{"compound": "MgCd2HgTe4", "space_group": "P-42m, No. 111", "system": "at 2 gigapascals", "method": "HSE06", "lattice constant a [Å]": 6.432, "lattice constant c [Å]": 6.452, "density [g/cm³]": 5.974, "mean distance to the nearest neighbour [Å]": 2.771, "shortest distance from Mg to its first shell of neighbours [Å]": 2.754, "longest distance from Mg to its first shell of neighbours [Å]": 2.754}